DFT results

Compound, Method, Remark, Barrier to pass through the sheet from its deepest site [eV]
one Nb atom on free-standing pristine monolayer 1T-PtS2, rev-vdW-DF2 on r²SCAN+rVV10 geometries, "not checked against measurements; at its deepest site the atom has taken the place of one Pt, which it pushed off", 2.18
single Ga atom on free-standing ML 1T-HfS2 with a top-bottom S vacancy pair at the shortest possible separation, RPBE on r²SCAN+rVV10 geometries, not checked against measurements; may not be converged; assumes that the spin changes freely, 0.85